- amorphous InGaZnO4 of low density (5.24 g/cm³), Zn atom (bonded to 5 O; 3.82 Å from the defect) at an O vacancy holding one H (charge -1; as H on metal; the missing O was bonded to 2 In and 1 Ga; nearest metals In at 1.6 Å, In at 2.0 Å, In at 2.9 Å, In at 3.5 Å and Ga at 3.5 Å): HSE06 on r²SCAN geometries (remark: such values missed their lab check; a learned potential made the glass; metals trap two of the electrons, and in HSE06 such forms are almost never as stable as charge +1) QCC C_Q for Zn-67 8.9 MHz